Computed values

- CrB-type ZrAl (space group Cmcm): LDA magnetization M 0.00 μB/atom